Simulation summary

TiIrSi2 (010) surface in Pmc21, slab thickness = 9.3 Å by PBE -> WF 4.73 eV
ordered Cd0.75Hg0.25Te in P-43m by r2SCAN -> shear modulus (VRH average) 14.01 GPa, Young's modulus E in the Hill approximation 37.65 GPa, formation energy referenced to the F-43m phases of HgTe and CdTe 3.432 meV atom⁻¹, νH 0.344, polycrystalline P-wave velocity 3.092 km s⁻¹, transverse elastic wave velocity in the polycrystal 1.508 km s⁻¹